crystal	symmetry	system	theory	result
Lu5Ni2Sb	No. 140	-	r²SCAN	net spin moment 0.0 μ_B/atom
Er4Pt3	No. 166	(10-11) slab	r²SCAN	γ_surf 1.2 J/m^2